{"compound": "orthorhombic In4GaSb4As", "space_group": "Imm2", "method": "PBEsol0", "remark": "doubtful: it includes the strain energy of another functional's geometry", "enthalpy of mixing ΔH_mix from the Imm2 end members In4GaAs5 and In4GaSb5 [meV/atom]": 22.85}
{"compound": "monoclinic In4GaSb3As2", "space_group": "Cm", "method": "GGA-PBEsol", "enthalpy of mixing ΔH_mix from the Imm2 end members In4GaAs5 and In4GaSb5 [meV/atom]": 20.73}